DFT results

Calculations on amorphous HfO2–Al2O3 (78 mol% HfO2, 22 mol% Al2O3) with r2SCAN+rVV10 (remark: a learned potential made the glass) yield a Cahill-Pohl minimum thermal conductivity at 300 K of 1.0 W/(m K), a Cahill-Pohl minimum thermal conductivity at high temperature of 1.1 W/(m K), a longitudinal speed of sound of 5.11 km/s and a transverse speed of sound of 2.72 km/s.

With r2SCAN+rVV10, we obtain for amorphous Hf40Ta35Si25 oxide (remark: a learned potential made the glass) a Cahill-Pohl minimum thermal conductivity at 300 K of 0.84 W/(m K), a Cahill-Pohl minimum thermal conductivity at high temperature of 0.92 W/(m K), a longitudinal speed of sound of 4.41 km/s and a transverse speed of sound of 2.39 km/s.

With r2SCAN+rVV10, we obtain for amorphous Ta2O5–HfO2–La2O3 (61.3 mol% Ta2O5, 31.9 mol% HfO2, 6.7 mol% La2O3) (remark: a learned potential made the glass) a Cahill-Pohl minimum thermal conductivity at 300 K of 0.72 W/(m K), a Cahill-Pohl minimum thermal conductivity at high temperature of 0.77 W/(m K), a longitudinal speed of sound of 3.83 km/s and a transverse speed of sound of 2.07 km/s.

Calculations on amorphous TiO2–Ta2O5–BaO (55.6 mol% TiO2, 23.5 mol% Ta2O5, 21 mol% BaO) with r2SCAN+rVV10 (remark: a learned potential made the glass) yield a Cahill-Pohl minimum thermal conductivity at 300 K of 0.79 W/(m K), a Cahill-Pohl minimum thermal conductivity at high temperature of 0.86 W/(m K), a longitudinal speed of sound of 4.26 km/s and a transverse speed of sound of 2.28 km/s.

With r2SCAN+rVV10, we obtain for amorphous Al2O3–Nb2O5–HfO2 (34.6 mol% Al2O3, 22.8 mol% Nb2O5, 42.5 mol% HfO2) (remark: a learned potential made the glass) a Cahill-Pohl minimum thermal conductivity at 300 K of 1.0 W/(m K), a Cahill-Pohl minimum thermal conductivity at high temperature of 1.2 W/(m K), a longitudinal speed of sound of 5.45 km/s and a transverse speed of sound of 2.93 km/s.

With r2SCAN+rVV10, we obtain for amorphous Al2O3–HfO2–ZrO2 (37 mol% Al2O3, 43.8 mol% HfO2, 19.2 mol% ZrO2) (remark: a learned potential made the glass) a Cahill-Pohl minimum thermal conductivity at 300 K of 1.1 W/(m K), a Cahill-Pohl minimum thermal conductivity at high temperature of 1.3 W/(m K), a longitudinal speed of sound of 5.92 km/s and a transverse speed of sound of 3.10 km/s.

With r2SCAN+rVV10, we obtain for amorphous In47Sn30Zr23 oxide (remark: a learned potential made the glass) a Cahill-Pohl minimum thermal conductivity at 300 K of 0.94 W/(m K), a Cahill-Pohl minimum thermal conductivity at high temperature of 1.1 W/(m K), a longitudinal speed of sound of 5.19 km/s and a transverse speed of sound of 2.62 km/s.

With r2SCAN+rVV10, we obtain for amorphous SnO2–In2O3–HfO2–ZnO (57.6 mol% SnO2, 13 mol% In2O3, 19.2 mol% HfO2, 10.2 mol% ZnO) (remark: a learned potential made the glass) a Cahill-Pohl minimum thermal conductivity at 300 K of 0.92 W/(m K), a Cahill-Pohl minimum thermal conductivity at high temperature of 1.0 W/(m K), a longitudinal speed of sound of 4.99 km/s and a transverse speed of sound of 2.55 km/s.

With r2SCAN+rVV10, we obtain for amorphous SnO2–ZnO–SiO2–In2O3 (55.8 mol% SnO2, 23.2 mol% ZnO, 15.8 mol% SiO2, 5.3 mol% In2O3) (remark: a learned potential made the glass) a Cahill-Pohl minimum thermal conductivity at 300 K of 0.96 W/(m K), a Cahill-Pohl minimum thermal conductivity at high temperature of 1.1 W/(m K), a longitudinal speed of sound of 5.13 km/s and a transverse speed of sound of 2.66 km/s.

Calculations on amorphous HfO2–Nb2O5 (80.2 mol% HfO2, 19.8 mol% Nb2O5) with r2SCAN+rVV10 (remark: a learned potential made the glass) yield a Cahill-Pohl minimum thermal conductivity at 300 K of 0.89 W/(m K), a Cahill-Pohl minimum thermal conductivity at high temperature of 0.98 W/(m K), a longitudinal speed of sound of 4.73 km/s and a transverse speed of sound of 2.48 km/s.

With r2SCAN+rVV10, we obtain for amorphous Al2O3–SiO2–BaO (40.8 mol% Al2O3, 49.3 mol% SiO2, 9.9 mol% BaO) (remark: a learned potential made the glass) a Cahill-Pohl minimum thermal conductivity at 300 K of 1.1 W/(m K), a Cahill-Pohl minimum thermal conductivity at high temperature of 1.3 W/(m K), a longitudinal speed of sound of 6.27 km/s and a transverse speed of sound of 3.50 km/s.

With r2SCAN+rVV10, we obtain for amorphous As32Ge32Se36 (remark: a learned potential made the glass; its conductivities tend to be high) a Cahill-Pohl minimum thermal conductivity at 300 K of 0.36 W/(m K), a Cahill-Pohl minimum thermal conductivity at high temperature of 0.37 W/(m K), a longitudinal speed of sound of 2.78 km/s and a transverse speed of sound of 1.56 km/s.